DFT results

Task: estimate the HSE06 result for a defect pair of vanadium on the Si site and a Si antisite on the C site in 4H-SiC (4H polytype, charge -1, spin 1, on the quasi-cubic site of C and the quasi-cubic site of Si, about C3v symmetry, nucleus: Si with 4 C at 1.84 to 1.89 Å, 3.18 Å from the atom with the most spin, mean of 6 alike) (remark: the isotropic part lacks core polarization).
Answer: isotropic part of the ²⁹Si hyperfine tensor -7.27 MHz and silicon-29 dipolar hyperfine coupling constant (A∥ − A_iso)/2 -0.63 MHz

Q: What does HSE06 give for a defect pair of an interstitial Cu atom and Ge at a substitutional site (Cu_{i}–Ge_{Si}) in Si (charge 0, spin 1/2, about C2v symmetry, nucleus: Si with 4 Si at 2.36 to 2.39 Å and 1 Cu at 2.71 Å, 2.71 Å from the atom with the most spin) (remark: probably depends on the cell's size; the isotropic part lacks core polarization)?
A: The isotropic part of the ²⁹Si hyperfine tensor is -25.5 MHz and the silicon-29 dipolar hyperfine coupling constant (A∥ − A_iso)/2 is -0.31 MHz.

Q: What does HSE06 give for a defect pair of an interstitial Li atom and B on the Si site (Li_{i}–B_{Si}) in α-quartz SiO2 in P3221 (charge +1, spin 1/2, about C1 symmetry, nucleus: Si with 4 O at 1.60 to 1.63 Å, 3.45 Å from the atom with the most spin) (remark: the isotropic part lacks core polarization)?
A: The isotropic part of the ²⁹Si hyperfine tensor is 2.21 MHz and the silicon-29 dipolar hyperfine coupling constant (A∥ − A_iso)/2 is -0.45 MHz.

Task: estimate the r²SCAN on HSE06 geometries result for an interstitial Mn atom (Mn_{i}) in zinc-blende SiGe (an ordered alloy, charge +1, spin 2, about C3v symmetry, nucleus: Si with 4 Ge at 2.39 to 2.46 Å and 1 Mn at 2.52 Å, 2.52 Å from the atom with the most spin, mean of 3 alike) (remark: the isotropic part lacks core polarization).
Answer: isotropic part of the ²⁹Si hyperfine tensor 3.47 MHz and silicon-29 dipolar hyperfine coupling constant (A∥ − A_iso)/2 1.17 MHz